| Formula | Symmetry | System | Theory | Remark | Result |
|---|---|---|---|---|---|
| HfZr5In6 | Immm | (001) surface, 19.8 Å film | r2SCAN+SOC | doubtful: it includes the strain energy of another functional's geometry | surface energy 1.30 J/m² |
| (1 0 1)-oriented ordered In0.5Ga0.5Te surface | I4/mcm | 7.8 Å film | SevenNet-0 (machine-learned potential) | - | surface energy 0.26 J/m² |
| IrAgAuZn6 | Cm | - | r²SCAN | - | theoretical band gap 0.00 eV |
| (0 0 1)-oriented MgPd2Ag6 surface | C2/m | 12.0 Å film | r²SCAN | - | work function 4.43 eV |
| NiV2O6 | Amm2 | Sn(V) (7-fold site), 1 in 8 | HSE06 | - | theoretical widest gap near the Fermi level 1.261 eV; theoretical gap between filled and empty levels 0.679 eV; net spin moment of the cell 7 μB; largest spin moment on one atom 1.701 μB |
| (0 0 1)-oriented TaNb2Ge6 surface | C222 | 6.7 Å film | HSE06 | - | work function 4.32 eV |
| WVS2Se2 | P1 | neutral Se vacancy (site 2 of 4), 24-atom cell, from the pure elements | vdW-DF-cx | doubtful: it includes the strain energy of another functional's geometry | formation energy 2.81 eV |
| SrRhO6I | P312 | (11-20) surface, 5.2 Å film | HSE06 | - | mean distance to the nearest neighbour 1.883 Å; distance between the film's outermost nuclei 4.172 Å; shortest distance between two atoms 1.755 Å |
| V6GeAs | Pm-3 | - | rMS-RPBEl | doubtful: it includes the strain energy of another functional's geometry | energy of mixing from V3Ge and V3As in the Pm-3n structure -6.943 meV/atom |
| (1 0 0)-oriented CaTiN2 surface | Pmmn | 7.2 Å film | optB88-vdW | doubtful: it includes the strain energy of another functional's geometry | surface energy 1.41 J/m² |
| (11-20)-oriented RbLiGeF6 surface | P312 | 5.2 Å film | PBEsol | - | surface energy 0.25 J/m² |
| HfW2C2 | R-3m | W(Hf)^0, 35-atom cell, from the pure elements | r²SCAN | - | formation energy 2.78 eV |
| (0001)-oriented Fe6Co surface | R-3m | 5.7 Å film | BEEF-vdW | doubtful: it includes the strain energy of another functional's geometry | surface energy 2.73 J/m² |
| (1 0 0)-oriented Cd2ZnS2Te surface | Imm2 | 8.3 Å film | r2SCAN-L | - | ionization energy 5.57 eV |
| NaPbIrH6 | F-43m | - | r²SCAN | doubtful | hole mass (harmonic mean over directions) 2.225 m_e |
| (1 1 0)-oriented Au5AgZn4 surface | P4/mmm | 6.4 Å film | PBEsol | - | density of states within about 0.2 eV of the Fermi level 0.306 states/eV per atom |